Calculated properties

- CaPuF6 (Fm-3m): r²SCAN energy above hull 88 meV/atom, cohesive energy 5.26 eV/atom, density 3.88 g/cm³, formation energy with spin-orbit coupling -3.977 eV/atom